Calculated properties

ordered MoS₀.₇₅SeTe₀.₂₅ [Cm, No. 8], neutral tellurium antisite on the selenium site (site 4 of 4), 24-atom host supercell
functional: PBE+D3(BJ)
calculated widest gap near the Fermi level: 0.604 eV
calculated gap between filled and empty levels: 0.604 eV

In2PAs [P-4m2]
functional: rSCAN
calculated widest gap near the Fermi level: 0.286 eV
calculated gap between filled and empty levels: 0.286 eV

B3 ZnO, neutral oxygen vacancy, 32-atom host supercell
functional: DFT-LDA
calculated widest gap near the Fermi level: 1.650 eV
calculated gap between filled and empty levels: 1.650 eV
experimental value: undoped ZnO (zinc blende, F-43m): band gap = 3.27 eV

S3 Se1 Sn1 Zr1 [P3m1, No. 156], neutral sulfur vacancy (site 2 of 3), 24-atom host supercell
functional: B3LYP
remark: doubtful: the moment doesn't fit the electron count, so bands are partly filled on this k-mesh
calculated widest gap near the Fermi level: 0.703 eV
calculated gap between filled and empty levels: 0.000 eV
net spin moment of the cell: 1.481 μB
largest spin moment on one atom: 0.184 μB